Q: What does r²SCAN ΔSCF on r²SCAN+rVV10 geometries give for a surface Zn atom (bonded to 3 O, and to N of the adsorbate; 1.7 Å below the adsorbate-free surface's top heavy atom) beside intact adsorbed N2O on bare a-InGaZnO₄ surface (θ = 0.86 nm⁻²) (remark: its lab check passed, but had no case like this; one small patch, and a learned potential made the glass; its calibration, in a metal, may not carry over)?
A: The Zn 2p3/2 XPS binding energy referred to the vacuum level of the surface before adsorption and calibrated to a single measured peak is 1027.85 eV.